Simulation summary

Calculations on ZrMnSi [Pnma, orthorhombic] with PBEsol+DMFT at 600 K with a fixed double counting yield a magnetic ions' share of the states at the poorer edge of the gap by DMFT, taken as 0 if there is no gap or a wide band sets it of 0.00 %.

With r²SCAN+rVV10, we obtain for ordered CdTe0.8Se0.2 [P3m1, trigonal] a density of 5.74 g/cm³, an energy above competing phases of 14 meV/atom and a cohesive energy of 2.48 eV/atom.

Calculations on Li2Mn(CO3)(PO4) [P-1] with r²SCAN+U (remark: the magnetic order is undecided) yield a largest atomic moment of 3.40 μB, a magnetisation of 0.00 T and a lead of parallel spins over the best other order of 0.0 meV per magnetic atom.

Calculations on V2Si4O11 [P-1, triclinic] with r²SCAN+U yield a theoretical band gap of 1.7 eV.

With r²SCAN, we obtain for Rh2FeGe [I4/mmm, tetragonal] a theoretical band gap of 0.0 eV.

Calculations on the (021) surface of ZrTi2Ni [Cmcm] (no spin) with r²SCAN yield a work function of 3.6 eV.

With LAK, we obtain for LiZnP [F-43m] a net moment of 0.0 μB/atom.

With r²SCAN+rVV10, we obtain for BaBS3 [P1] a bulk modulus of 31 GPa.